hexagonal molybdenum(IV) telluride, interstitial iron (Fe_{i}) / r2SCAN+rVV10 / r_min(Fe–Mo), charge state q = +1: 2.37 Å / r_min(Fe–Mo), charge state q = 0: 2.36 Å / r_min(Fe–Mo), charge state q = -1: 2.39 Å